DFT results

HSE06 on r2SCAN geometries gives a Zn atom (bonded to 4 O; 3.66 Å from the defect) at an O vacancy (charge +2; the missing O was bonded to 2 In and 2 Zn; nearest metals In at 2.4 Å, In at 2.5 Å, Zn at 2.6 Å, Zn at 2.6 Å and Zn at 3.4 Å) in a-InZnO (In:Zn = 1:5) (remark: such values missed their lab check; a learned potential made the glass) a ⁶⁷Zn quadrupole coupling constant (C_Q) of 14.9 MHz.
r2SCAN meta-GGA predicts that a Zn atom (bonded to 4 O; 3.98 Å from the defect) at an O vacancy holding two H (charge 0; as two H on metals; the missing O was bonded to 1 Ga and 3 Zn; nearest metals Ga at 1.7 Å, Zn at 2.2 Å, Zn at 2.4 Å, Zn at 2.5 Å and Zn at 3.3 Å) in a-GaZnO (Ga:Zn = 1:2) (remark: such values missed their lab check; a learned potential made the glass; includes a lasting rearrangement of the glass; the sign means little, as η is near 1) has a ⁶⁷Zn quadrupole coupling constant (C_Q) of 12.2 MHz and a quadrupolar asymmetry parameter η_Q of 0.95.
HSE06 on r2SCAN geometries predicts that a Zn atom (bonded to 4 O at 1.87 to 2.04 Å) in a-GaZnO (Ga:Zn = 1:5) (defect-free, quenched sample 5) (remark: such values missed their lab check; a learned potential made the glass) has a ⁶⁷Zn quadrupole coupling constant (C_Q) of 27.1 MHz.
r2SCAN meta-GGA gives a Zn atom (bonded to 4 O; 2.98 Å from the defect) at interstitial H (charge +1; as a hydroxyl; nearest metals Ga at 2.5 Å, In at 2.6 Å, In at 2.7 Å, In at 2.8 Å and In at 2.8 Å) in amorphous InGaZnO_x (In/Ga/Zn molar ratio 3/2/1) (remark: such values missed their lab check; a learned potential made the glass) a ⁶⁷Zn quadrupole coupling constant (C_Q) of 23.2 MHz and a quadrupolar asymmetry parameter η_Q of 0.65.
LAK on r2SCAN geometries gives a Zn atom (bonded to 4 O; 2.39 Å from the defect) at interstitial H (charge +1; as a hydroxyl; nearest metals Zn at 2.4 Å, Zn at 2.4 Å, In at 2.5 Å, In at 2.6 Å and In at 2.7 Å) in amorphous InGaZnO_x (In/Ga/Zn molar ratio 2/1/3) (remark: such values missed their lab check; a learned potential made the glass) a ⁶⁷Zn quadrupole coupling constant (C_Q) of 17.9 MHz.
HSE06 on r2SCAN geometries predicts that a Zn atom (bonded to 4 O at 1.85 to 2.14 Å) in a-GaZnO (Ga:Zn = 1:1) (defect-free, quenched sample 7) (remark: such values missed their lab check; a learned potential made the glass) has a ⁶⁷Zn quadrupole coupling constant (C_Q) of 37.9 MHz.
r2SCAN meta-GGA gives a Zn atom (neighbours O at 1.90, 1.92 and 2.01 Å; H at 1.66 Å; nearest metal Zn at 2.98 Å; 1.66 Å from the defect) at an O vacancy holding two H (charge +2; as one H on metal and a hydroxyl; the missing O was bonded to 3 In and 1 Zn; nearest metals Zn at 1.8 Å, In at 2.2 Å, In at 2.3 Å, In at 2.8 Å and In at 3.0 Å) in amorphous In-Zn oxide (In:Zn = 1:1) (remark: such values missed their lab check; a learned potential made the glass; the sign means little, as η is near 1) a ⁶⁷Zn quadrupole coupling constant (C_Q) of 16.8 MHz and a quadrupolar asymmetry parameter η_Q of 0.97.
HSE06 on r2SCAN geometries gives a Zn atom (bonded to 4 O; 2.95 Å from the defect) at an O vacancy holding two H (charge 0; as two H on metals; the missing O was bonded to 3 In and 1 Zn; nearest metals Zn at 2.3 Å, In at 2.3 Å, In at 2.4 Å, In at 2.5 Å and In at 3.0 Å) in amorphous InGaZnO_x (In/Ga/Zn molar ratio 1/3/6) (remark: such values missed their lab check; a learned potential made the glass) a ⁶⁷Zn quadrupole coupling constant (C_Q) of 23.6 MHz.
r2SCAN meta-GGA gives a Zn atom (bonded to 4 O; 2.03 Å from the defect) at an O vacancy (charge +2; the missing O was bonded to 5 Zn; nearest metals Zn at 2.0 Å, Zn at 2.1 Å, Zn at 2.1 Å, Zn at 2.5 Å and Zn at 2.5 Å) in amorphous In-Zn oxide (In:Zn = 1:2) (remark: such values missed their lab check; a learned potential made the glass; includes a lasting rearrangement of the glass) a ⁶⁷Zn quadrupole coupling constant (C_Q) of -20.2 MHz and a quadrupolar asymmetry parameter η_Q of 0.82.
LAK on r2SCAN geometries predicts that a Zn atom (bonded to 4 O; 3.29 Å from the defect) at an O vacancy holding one H (charge -1; as H on metal; the missing O was bonded to 1 Ga and 3 Zn; nearest metals Zn at 1.7 Å, Ga at 2.1 Å, Zn at 2.5 Å, Zn at 2.8 Å and In at 2.8 Å) in amorphous InGaZnO_x (In/Ga/Zn molar ratio 2/1/2) (remark: such values missed their lab check; a learned potential made the glass; it may ionize in a larger cell; metals trap two of the electrons, and in HSE06 such forms are almost never as stable as charge +1) has a ⁶⁷Zn quadrupole coupling constant (C_Q) of -22.5 MHz.
r2SCAN meta-GGA predicts that a Zn atom (bonded to 4 O at 1.91 to 2.01 Å) in amorphous InGaZnO_x (In/Ga/Zn molar ratio 1/4/1) (defect-free, quenched sample 3) (remark: such values missed their lab check; a learned potential made the glass) has a ⁶⁷Zn quadrupole coupling constant (C_Q) of -16.2 MHz and a quadrupolar asymmetry parameter η_Q of 0.15.
HSE06 on r2SCAN geometries gives a Zn atom (bonded to 4 O; 2.98 Å from the defect) at an O vacancy (charge 0; the missing O was bonded to 1 In, 1 Ga and 1 Zn; nearest metals Ga at 1.7 Å, Zn at 1.9 Å, In at 2.4 Å, Zn at 3.0 Å and Zn at 3.5 Å) in amorphous InGaZnO_x (In/Ga/Zn molar ratio 4/2/3) (remark: such values missed their lab check; a learned potential made the glass) a ⁶⁷Zn quadrupole coupling constant (C_Q) of 51.9 MHz.